amorphous Ga-Zn oxide (Ga:Zn = 1:2), O atom (bonded to 2 Ga and 1 Zn; to 2 Ga and 2 Zn without the defect; 1.80 Å from the defect) at an O vacancy holding two H (charge +2; as one H on metal and a hydroxyl; the missing O was bonded to 4 Zn; nearest metals Zn at 1.8 Å, Zn at 1.9 Å, Zn at 2.1 Å, Zn at 2.4 Å and Zn at 3.4 Å); DFT (r2SCAN) (remark: such values missed their lab check; a learned potential made the glass); ¹⁷O quadrupolar coupling constant C_Q: -4.56 MHz; quadrupole asymmetry parameter η: 0.60
non-crystalline In–Ga–Zn oxide with [In]:[Ga]:[Zn] = 1:2:1, O atom (bonded to 1 In, 1 Ga and 1 Zn; 3.63 Å from the defect) at an O vacancy with one H 3.9 Å away (charge -1; as H on metal; the missing O was bonded to 1 In and 2 Ga; the metals nearest to the vacant site are In at 1.4 Å, Ga at 1.7 Å, Zn at 2.2 Å, Ga at 2.8 Å and Zn at 3.6 Å); LAK on r²SCAN geometries (remark: such values missed their lab check; a learned potential made the glass; metals trap two of the electrons, and in HSE06 such forms are almost never as stable as charge +1); ¹⁷O quadrupolar coupling constant C_Q: 4.81 MHz
amorphous In-Ga-Zn oxide (In:Ga:Zn = 5:1:6), O atom (bonded to 2 In and 2 Zn; 3.49 Å from the defect) at interstitial H (charge +1; as a hydroxyl; nearest metals In at 2.6 Å, In at 2.6 Å, Zn at 2.7 Å, Zn at 2.7 Å and In at 3.0 Å); LAK on r²SCAN geometries (remark: such values missed their lab check; a learned potential made the glass); ¹⁷O quadrupolar coupling constant C_Q: -2.71 MHz
indium zinc oxide (amorphous, 2 In per 1 Zn), O atom (bonded to 2 In and 1 Zn at 2.03 to 2.11 Å), defect-free, quenched sample 3; DFT (r2SCAN) (remark: such values missed their lab check; a learned potential made the glass); ¹⁷O quadrupolar coupling constant C_Q: 5.28 MHz; quadrupole asymmetry parameter η: 0.67
gallium zinc oxide (amorphous, 2 Ga per 1 Zn), O atom (bonded to 2 Ga and 1 Zn at 1.82 to 2.01 Å) (the lower in coupling of 2 such), defect-free, quenched sample 7; HSE06 on r²SCAN geometries (remark: such values missed their lab check; a learned potential made the glass); ¹⁷O quadrupolar coupling constant C_Q: -3.82 MHz
amorphous In-Ga oxide (In:Ga = 2:1), O atom (bonded to 3 In and 1 Ga at 1.97 to 2.27 Å), defect-free, quenched sample 4; DFT (r2SCAN) (remark: such values missed their lab check; a learned potential made the glass); ¹⁷O quadrupolar coupling constant C_Q: 2.72 MHz; quadrupole asymmetry parameter η: 0.87
indium gallium oxide (amorphous, 3 In per 1 Ga), O atom (bonded to 4 In; 3.19 Å from the defect) at an O vacancy holding one H (charge -1; as H on metal; the missing O was bonded to 4 In; nearest metals In at 1.7 Å, In at 2.3 Å, In at 2.4 Å, In at 2.7 Å and In at 3.2 Å); LAK on r²SCAN geometries (remark: such values missed their lab check; a learned potential made the glass; it may ionize in a larger cell; metals trap two of the electrons, and in HSE06 such forms are almost never as stable as charge +1); ¹⁷O quadrupolar coupling constant C_Q: 3.49 MHz
gallium zinc oxide (amorphous, 5 Ga per 1 Zn), O atom (bonded to 3 Ga; 2.52 Å from the defect) at an O vacancy with two H 2.7 and 4.2 Å away (charge +2; as one H on metal and a hydroxyl; the missing O was bonded to 3 Ga; the metals nearest to the vacant site are Ga at 2.0 Å, Ga at 2.1 Å, Ga at 2.4 Å, Ga at 2.8 Å and Ga at 3.4 Å); HSE06 on r²SCAN geometries (remark: such values missed their lab check; a learned potential made the glass); ¹⁷O quadrupolar coupling constant C_Q: 3.93 MHz